Simulation summary

Crystal & Symmetry & Method & V/N [Å³/atom] \\
\hline
Al1 Sc1 Se5 Zn2 & No. 160 & optB86b-vdW & 23.7 \\
InRhF$_6$ & R-3 & r2SCAN meta-GGA & 13.1 \\